First-principles data

1T-SnS2 by LDA (remark: doubtful: it includes the strain energy of another functional's geometry) => total-energy difference E − E_Fd-3m -3.81 meV/atom
willemite-II Si3N4 by LDA (remark: doubtful: it includes the strain energy of another functional's geometry) => total-energy difference E − E_Fd-3m 10.22 meV/atom